Computed values

lead tin selenide (PbSnSe3), sheet, uniaxial strain ε_yy = +2.4%, y in-plane and ⊥ shortest lattice vector
functional: r2SCAN+rVV10
calculated band gap: 0.0 eV

Co2WTeO8 [P2]
functional: GGA-PBE
volume: 11 Å³/atom

CdZnTe2 [R-3m]
functional: GGA-PBEsol
density of states within about 0.2 eV of the Fermi level: 0.485 states/eV per atom
mean Fermi velocity: 5.342 10⁵ m/s

ScSbSe3 [R3m]
functional: PET-OMAD-S+D3(BJ) (machine-learned potential)
volume: 23 Å³/atom

calcium tin copper oxide (CaSnCuO3) [P4mm]
functional: DFT-LDA
density of states within about 0.4 eV of the Fermi level: 0.274 states/eV per atom

BaCaMn2O6 [P4/mmm]
functional: GGA-PBE
remark: not the ground state
formation energy: -2.2 eV/atom

hafnium zirconium titanium oxide (HfZrTi2O8) [C2/m]
functional: r²SCAN
shortest distance from Hf to its first shell of neighbours: 2.053 Å
longest distance from Hf to its first shell of neighbours: 2.090 Å

ordered Hf0.5Zr0.5Se2, sheet, in-plane ε_xx = ε_yy = +0.8%
functional: GGA-PBEsol
electron affinity: 5.1 eV